| compound | space group | case | method | result |
|---|---|---|---|---|
| CaFeOS | #63 | - | GGA-PBE | magnetic moment 1.0 μB per atom |
| CaSnCl$_{4}$ | #129 | at p = 1 GPa | GLLB-SC | electron band mass 0.74 m₀ |
| cubic Laves phase HfV$_{2}$ | - | - | LDA | DOS near E$_{F}$ (about ±0.2 eV) 2.060 states/eV per atom |
| MnFeNi$_{6}$ | #123 | (001)-plane biaxial strain: -3%, cell clamped out of plane | GGA-PBEsol | DOS near E$_{F}$ (about ±0.2 eV) 0.791 states/eV per atom; spin polarization ratio near the Fermi energy -23.43 %; highest spin moment of any atom 3.058 μ_B; strain energy per atom 31.08 meV/atom; average in-plane stress (σ$_{xx}$ + σ$_{yy}$)/2 (tensile > 0) -16.71 GPa |
| Ba$_{4}$SrZr$_{5}$O$_{15}$ | #65 | (001) biaxial strain, ε = +0.75% | GGA-PBE | calculated E$_{gap}$ 3.1 eV |
| CdMg$_{2}$CuO$_{4}$ | #6 | - | GGA-PBEsol | DOS near E$_{F}$ (about ±0.2 eV) 0.375 states/eV per atom; spin polarization ratio near the Fermi energy -91.46 %; highest spin moment of any atom 0.601 μ_B |
| CoAgAl2 | P4/mmm | -2% biaxial strain in the (001) plane | GGA-PBEsol | average volume per atom 13 Å³ per atom |
| Al$_{2}$TeSe | #160 | - | PBE0 | calculated smallest direct gap 2.719 eV |